Within optB88-vdW//rev-vdW-DF2, CCHC(ads) → CCC(ads) + H(ads) on Al-terminated Al3Ta(110) (remark: not checked against measurements) is found to have a reaction energy (each species adsorbed separately) of 0.04 eV. Within rev-vdW-DF2//r2SCAN+rVV10, the reaction Al(CH3)3(g) → Al(CH3)2* + CH3* (dissociative adsorption; Al(CH3)2 goes to the N atom and CH3 to the Al atom) at two bonded surface atoms (bare Al and bare N) on clean AlN(11-20) (1.07 nm² cell) (remark: not checked against measurements) is found to have an adsorption energy before reaction (negative if bound) of -2.63 eV. C on N's site in β-Si3N4 (P63/m) (2c (on the threefold axis) N site, charge -1, no free-carrier scattering, 1e20 defects/cm³) was studied in HSE06 (partly with r2SCAN force constants) + T-matrix and Boltzmann transport (remark: the same calculation in r2SCAN missed its lab check on dopants that give free carriers; the defect's scattering is probably a little low; the change in the bonds probably reaches beyond the atoms calculated; this method makes the pure crystal's conductivity far too high), where its mean phonon-defect scattering rate (2 THz) equals 0.095 ns⁻¹, its mean phonon-defect scattering rate (3 THz) equals 0.68 ns⁻¹, its mean phonon-defect scattering rate (4 THz) equals 1.8 ns⁻¹, its mean phonon-defect scattering rate (6 THz) equals 18 ns⁻¹, its mean phonon-defect scattering rate (8 THz) equals 25 ns⁻¹ and its mean phonon-defect scattering rate (12 THz) equals 22 ns⁻¹. Within r2SCAN+rVV10, a surface Ni atom (bonded to H, 6 Al and 4 Ni; 0.2 Å below the adsorbate-free surface's top heavy atom; one of 2 alike) beside reacted HBr (split into Br (on Al and Ni) and H (on Ni)) on bare (110) face of NiAl (coverage 1.08 per nm²) (remark: other products may be lower) is found to have a bond length Ni-H of 1.68 Å, a shortest bond length Ni-Al of 2.40 Å, a longest bond length Ni-Al of 2.52 Å, a shortest bond length Ni-Ni of 2.69 Å and a longest bond length Ni-Ni of 2.93 Å. polar orthorhombic ZrO2 (space group Pca2_1) with 12.5% of the cations replaced by La and 6.25% of the anions replaced by F (stress-free, one quasi-random Zr28La4O60F4 cell) was studied in DFT-HSE06 (remark: not checked against measurements), where its lattice constant a equals 5.352 Å, its lattice constant b equals 5.137 Å and its lattice constant c equals 5.189 Å. the exchange reaction Ta(CH3)3Cl2(g) + SiH2Cl2(g) → Ta(CH3)2Cl3(g) + SiH2ClCH3(g) was studied in ωB97X-D3(BJ), where its Ta-C distance (reacting bond in the first reactant) equals 2.14 Å, its Ta-C Mayer bond order (reacting bond in the first reactant) equals 1.10, its Hirshfeld charge on the Ta in the first reactant equals 0.68 e, its Si-Cl distance (reacting bond in the second reactant) equals 2.04 Å, its Si-Cl Mayer bond order (reacting bond in the second reactant) equals 1.18 and its Hirshfeld charge on the Si in the second reactant equals 0.35 e. Within LAK on r2SCAN geometries, an O atom (bonded to 1 In, 1 Ga and 2 Zn; 2.62 Å from the defect) at interstitial H (charge -1; as H on metal; nearest metals In at 1.8 Å, Ga at 2.4 Å, In at 2.6 Å, In at 3.2 Å and Zn at 3.4 Å) in a-InGaZnO (In:Ga:Zn = 2:1:1) (remark: such values missed their lab check; a learned potential made the glass; usually not the lowest form at this charge; includes a lasting rearrangement of the glass; the sign means little, as η is near 1) is found to have a quadrupole coupling C_Q of ¹⁷O of -2.48 MHz. an O vacancy holding one H in amorphous In-Zn oxide (In:Zn = 1:5) (charge -1, with H bonded to Zn at 1.85 Å, In at 1.87 Å, In at 2.45 Å, and 2.57 Å from the nearest O) was studied in DFT-r2SCAN (remark: a learned potential made the glass; this method's wavenumbers just missed their lab check), where its highest harmonic wavenumber of H equals 1396 cm-1 and its Bader charge of H equals -0.49 e. the initial complex of WF6 with Al(CH3)2Cl on the gas-phase ligand-exchange pathway to WClF5 + Al(CH3)2F (singlet) was studied in ωB97X-D3(BJ), where its entropy at 298 K and 1 bar relative to the separated reactants equals -138.8 J/(mol K) and its total Hirshfeld charge on the first reactant's atoms equals 0.20 e. Within r2SCAN on r2SCAN+rVV10 geometries, a surface Si atom (bonded to H, Si and 4 Ti; level with the adsorbate-free surface's top heavy atom) beside reacted trisilylamine (split into H8NSi3 (on Si and Ti) and H (on Si and Ti)) on pristine (001) facet of C54-type TiSi2 (coverage 0.64 per nm²) (remark: the thin slab distorts; the surface is metastable, as it has a lower form; other products may be lower) is found to have a Bader charge of Si (ground state) of -0.04 e and a Bader charge of Si (with the core hole, counting its charge) of -0.68 e. Within PBE0-D3(BJ)//ωB97X-D3(BJ), the gas-phase dissociative ionization e⁻ + AsEt3 → AsEt2 + C2H5⁺ + 2 e⁻ (remark: not checked against measurements) is found to have a thermochemical threshold energy at 0 K of 10.72 eV. Interstitial Ta in zinc-blende CdS (F-43m) was studied in r2SCAN with HSE06 band edges (remark: a lower state may be missing; an unsure finite-size correction; a charge may not be stable), where its zero phonon line (electron capture at charge +4) equals 1.08 eV and its relaxation energy (electron capture at charge +4) equals 0.76 eV.